DFT results

| Crystal | Case | Method | Remark | Result |
|---|---|---|---|---|
| MoCl3 adsorbed on Si-terminated Mo5Si3(110) | - | rev-vdW-DF2 | - | ZPE change on adsorption 0.04 eV; net charge of the adsorbed species by Bader analysis -0.95 e; ΔΦ (after minus before adsorption) at one adsorbate per 1.01 nm² 0.55 eV; highest harmonic vibrational frequency of the adsorbate 363 cm⁻¹ |
| Al(Me-amd)I2 adsorbed on Al/Sc-terminated Al3Sc(111) | Me-amd: N,N'-dimethylacetamidinate | rev-vdW-DF2 | an adsorbate has partly split; some starts fell apart, so it may be short-lived | ZPE change on adsorption 0 eV; net charge of the adsorbed species by Bader analysis -0.80 e; ΔΦ (after minus before adsorption) at one adsorbate per 1.16 nm² -0.35 eV; highest harmonic vibrational frequency of the adsorbate 3047 cm⁻¹ |
| adsorbed Cl atom on the Si-terminated TiSi(210) surface (b < c < a) | - | rev-vdW-DF2 | - | ZPE change on adsorption 0.03 eV; net charge of the adsorbed species by Bader analysis -0.58 e; ΔΦ (after minus before adsorption) at one adsorbate per 0.97 nm² 0.49 eV; highest harmonic vibrational frequency of the adsorbate 296 cm⁻¹ |
| CH2CCH2 on Ru(10-11) | - | rev-vdW-DF2 | - | ZPE change on adsorption -0.03 eV; net charge of the adsorbed species by Bader analysis -0.61 e; ΔΦ (after minus before adsorption) at one adsorbate per 0.93 nm² -0.57 eV; highest harmonic vibrational frequency of the adsorbate 2986 cm⁻¹ |
| AlHI2 adsorbed on Al/Ir-terminated IrAl(110) | - | rev-vdW-DF2 | a bond is so stretched that an adsorbate may be little more than its pieces; some starts fell apart, so it may be short-lived | ZPE change on adsorption 0.03 eV; net charge of the adsorbed species by Bader analysis 0.47 e; ΔΦ (after minus before adsorption) at one adsorbate per 1.02 nm² 0.19 eV; highest harmonic vibrational frequency of the adsorbate 1953 cm⁻¹ |
| MoBr4 on Mo(110) | - | rev-vdW-DF2 | some starts fell apart, so it may be short-lived | ZPE change on adsorption 0.01 eV; net charge of the adsorbed species by Bader analysis -1.58 e; ΔΦ (after minus before adsorption) at one adsorbate per 1.12 nm² -0.52 eV; highest harmonic vibrational frequency of the adsorbate 205 cm⁻¹ |
| N2 adsorbed on Si-terminated ZrSi2(021) (axes c < a < b) | - | rev-vdW-DF2 | - | ZPE change on adsorption 0.05 eV; net charge of the adsorbed species by Bader analysis -0.21 e; ΔΦ (after minus before adsorption) at one adsorbate per 0.92 nm² -0.04 eV; highest harmonic vibrational frequency of the adsorbate 2187 cm⁻¹ |
| Al(N(CH3)2)2(EtCp) adsorbed on Al-terminated RuAl(100) | - | rev-vdW-DF2 | - | ZPE change on adsorption -0.02 eV; net charge of the adsorbed species by Bader analysis -1.92 e; ΔΦ (after minus before adsorption) at one adsorbate per 1.61 nm² -0.48 eV; highest harmonic vibrational frequency of the adsorbate 3071 cm⁻¹ |
| SiF4 adsorbate on the Si termination of hexagonal MoSi2(10-11) | - | rev-vdW-DF2 | - | ZPE change on adsorption 0.02 eV; net charge of the adsorbed species by Bader analysis -0.05 e; ΔΦ (after minus before adsorption) at one adsorbate per 1.07 nm² -0.02 eV; highest harmonic vibrational frequency of the adsorbate 984 cm⁻¹ |
| RhCl(CO)2 on Rh(111) | - | rev-vdW-DF2 | - | ZPE change on adsorption -0.01 eV; net charge of the adsorbed species by Bader analysis -0.54 e; ΔΦ (after minus before adsorption) at one adsorbate per 1.01 nm² 0.19 eV; highest harmonic vibrational frequency of the adsorbate 1821 cm⁻¹ |
| HMe-amd adsorbed on Si-terminated CoSi2(111) | HMe-amd: N,N'-dimethylacetamidine | rev-vdW-DF2 | - | ZPE change on adsorption 0.06 eV; net charge of the adsorbed species by Bader analysis -0.09 e; ΔΦ (after minus before adsorption) at one adsorbate per 1.12 nm² -1.77 eV; highest harmonic vibrational frequency of the adsorbate 3075 cm⁻¹ |
| CH3Cl adsorbed on the Si-terminated TaSi2(10-12) surface | - | rev-vdW-DF2 | - | ZPE change on adsorption 0.03 eV; net charge of the adsorbed species by Bader analysis -0.03 e; ΔΦ (after minus before adsorption) at one adsorbate per 1.53 nm² -0.51 eV; highest harmonic vibrational frequency of the adsorbate 3086 cm⁻¹ |